We ran LAK on r2SCAN geometries on an O atom (bonded to 2 In and 2 Zn at 1.94 to 2.14 Å) in In-Ga-Zn oxide (amorphous, 5:1:3 metal atomic ratio) (defect-free quenched configuration #3) (remark: such values missed their lab check; a learned potential made the glass) and found that its ¹⁷O NMR quadrupolar coupling parameter C_Q is 1.95 MHz. We ran r2SCAN+rVV10 on the reaction Ru(EtCp)* + H2 → RuH* + EtCpH on AlN(0001), with NH2 on three in four of the top Al atoms and NH3 on the rest, carrying the product of N-H* + Ru(EtCp)2 → N-Ru(EtCp)* + EtCpH (in-plane cell area 1.00 nm²) (remark: not checked against measurements; a structure isn't fully relaxed; the polar slab has an unscreened field; the precursor's own reaction is doubtful; the reference surface relaxed to a lower form) and found that its overall reaction energy, separated reactants to separated products is 3.51 eV and its reaction energy for desorption of the gaseous product is 2.55 eV. When the band of the symmetric B-Cl stretch of Cl bonded to B (mixed with the motion of the slab's own bonds; Si-B stretch of B bonded to two Cl and Si; one mode per cell) at the reacting site after the step Si-H* + BCl3 → Si-BCl2* + HCl on Si(100)-(2×1), with one H on each dimer atom (1.2 nm² cell) is calculated with DFT-PBEsol (remark: not checked against measurements; the product may have lower forms; less sure, as it couples to atoms that were held), the IR intensity per cell with the field normal to the surface is 2.6 km/mol. We ran RPBE//rev-vdW-DF2 on RhCl(CO)2 adsorbed on Rh(111) with an H precoverage of 6.0 nm⁻² (slab cell with a surface area of 1.01 nm²) (remark: the same calculation in rev-vdW-DF2 missed its lab check on clean surfaces) and found that its adsorption energy E_ads (negative = bound) is -1.68 eV and its shift in adsorption energy vs. the clean surface (positive if weaker) is 0.24 eV. We ran ωB97M-V//ωB97X-D3(BJ) on the gas-phase abstraction reaction of TiF4 with CH3 to give TiF3 and CH3F (remark: this method missed its lab check on activation energies) and found that its ΔH‡(298 K) relative to separated reactants on the doublet surface is 116.3 kJ mol⁻¹. We ran r2SCAN on r2SCAN+rVV10 geometries on a Si atom (in C4H12NSi; bonded to 2 H and N, and to O of the surface) of reacted SiH3(NEt2) (split into C4H12NSi (on Al and O) and H (on Al)) on bare (0001) surface of α-Al2O3 (surface concentration Γ = 0.73 nm⁻²) (remark: other products may be lower) and found that its Bader charge on Si in the ground state is 2.85 e, its QTAIM charge of Si in the presence of the core hole, including the hole's charge is 2.33 e and its core-hole-induced increase in the adsorbate's Bader electron count (overestimates CT) is 0.36. We ran HSE06 on r2SCAN geometries on an H atom (of a hydroxyl; nearest O at 0.998 and 1.76 Å; its O has Ga at 1.94 Å (which has 4 O), Zn at 2.05 Å (4 O), Zn at 2.21 Å (5 O)) at interstitial H (charge +1; as a hydroxyl; nearest metals Ga at 2.4 Å, Zn at 2.5 Å, Zn at 2.6 Å, Zn at 2.8 Å and Ga at 2.9 Å) in In-Ga-Zn oxide (amorphous, 1:1:2 metal atomic ratio) (remark: such values missed their lab check, which had only other elements; a learned potential made the glass) and found that its ²H quadrupole coupling C_Q (eQV_zz/h) is 0.199 MHz and its η (EFG) is 0.03. We ran rev-vdW-DF2 on Ru(10-11) with adsorbed CHCCHCHCC (remark: this method missed its lab check) and found that its formation energy ΔEf with respect to gaseous CH4 and H2 is 4.94 eV. When an O atom (bonded to 2 In, 1 Ga and 1 Zn; 3.96 Å from the defect) at interstitial H (charge -1; as a hydroxyl; nearest metals In at 2.4 Å, In at 2.5 Å, In at 2.9 Å, Ga at 2.9 Å and Ga at 3.3 Å) in amorphous In-Ga-Zn oxide (In:Ga:Zn = 3:1:1) is calculated with DFT-r2SCAN (remark: not checked against measurements; a learned potential made the glass; metals trap two of the electrons, and in HSE06 such forms are almost never as stable as charge +1; without the cell's charged background, about 0.2 eV higher per unit of positive charge; with the core hole its sign may differ), the initial-state O 1s binding energy relative to the average for oxygen in the defect-free film is -0.43 eV and the change in the atom's initial-state O 1s binding energy on introducing the defect is -0.01 eV. When Cl⁻ production by DEA to gas-phase ReOCl2 with ReOCl as the neutral fragment is calculated with ωB97M-V//ωB97X-D3(BJ) (remark: not checked against measurements), the thermochemical threshold at 0 K is 0.72 eV. We ran rev-vdW-DF2 on the band of the bend of OH bonded to two Hf (the lower in wavenumber of 2 such; 2 modes per cell) at the reacting site before the step O-H* + HfBr4 → O-HfBr3* + HBr on HfO2(-111) (monoclinic, hydroxylated, terminal OH 2.3/nm², bridging OH 2.3/nm²) (1.3 nm² per periodic cell) (remark: such values missed their lab check in r2SCAN+rVV10) and found that its intensity-weighted average harmonic wavenumber is 939 cm^-1. When the reaction O-H* + SiH(NMe2)3 → O-Si(NMe2)3* + H2 (SiH(NMe2)3 = tris(dimethylamino)silane) on amorphous SiO2 with 4.1 OH/nm² (in-plane cell area 1.45 nm²) is calculated with rev-vdW-DF2//r2SCAN+rVV10 (remark: not checked against measurements; one patch of a glass that a learned potential made; the slab has a lower form), the reaction energy from the separated reactants to the adsorbed products is -1.77 eV, the overall reaction energy, separated reactants to separated products is -1.68 eV, the ΔE_rxn (separated reactants → separated products, surface annealed) is -1.80 eV and the reaction energy for desorption of the gaseous product is 0.09 eV. We ran r2SCAN+rVV10 on (benzene)(1,3-cyclohexadiene)ruthenium adsorbed on hydroxylated monoclinic ZrO2(-111), with 4.5 bridging OH per nm² (undissociated, 0.75 molecules/nm²) (remark: not checked against measurements) and found that its adsorption energy (negative if bound) is -0.96 eV. We ran LAK on r2SCAN geometries on an O atom (neighbours In at 2.09 Å (which has 5 O), In at 2.13 Å (6 O), In at 2.13 Å (5 O), In at 2.58 Å (6 O); 2.78 Å from the defect) at an O vacancy holding two H (charge 0; as two H on metals; the missing O was bonded to 4 In; nearest metals In at 2.0 Å, In at 2.2 Å, In at 2.3 Å, In at 2.6 Å and In at 3.7 Å) in amorphous In2O3 (remark: such values missed their lab check; a learned potential made the glass; the sign means little, as η is near 1) and found that its ¹⁷O NMR quadrupolar coupling parameter C_Q is 3.31 MHz and its η (EFG) is 0.91. We ran rev-vdW-DF2//r2SCAN+rVV10 on the reaction HfCl4 → HfCl3* + Cl* at a full inhibitor layer of 1,3-dimethylimidazol-2-ylidene (bound by IMe → C5H7N2* + ½ H2; 3.4 per nm²), less one molecule per cell, on clean (110) surface of tungsten (in-plane cell area 1.48 nm²) (remark: not checked against measurements) and found that its apparent activation energy relative to the separated reactants is -2.09 eV, its shift of the transition-state energy by the inhibitor, inhibited less uninhibited surface, each at its best site is 0.53 eV and its reaction energy from the separated reactants to the adsorbed products is -2.23 eV. When the gas-phase dissociative ionization e⁻ + GePhCl3 → GePhCl2⁺ + Cl + 2 e⁻ is calculated with PBE0-D3(BJ)//ωB97X-D3(BJ) (remark: not checked against measurements), the thermochemical threshold at 0 K is 11.12 eV.